DFT results

Crystal; Space group; System; Functional; Remark; Formation energy [eV per atom]
MgPSe₃; -; 2D sheet; SevenNet-l3i5 (machine-learned potential); -; -0.61
LuScO2; R-3m; -; DFT (r2SCAN); -; -3.15
Ti2RhSi2; C2/m; -; DFT-LDA; doubtful: it includes the strain energy of another functional's geometry; -0.89
CdHg₂S₅Zn₂; No. 160; -; DFT (r2SCAN); -; -0.62
Co4P4Te3Se; Pc; -; SOGGA; -; -0.47
Ni3Sn-type AlLa₃; No. 194; -; DFT (PBEsol); -; -0.22
BiIn₄; No. 12; -; r2SCAN-L; doubtful: it includes the strain energy of another functional's geometry; 0.04
As₂Mo₃P₆W; No. 8; -; PET-OMAD-S (machine-learned potential); -; -0.50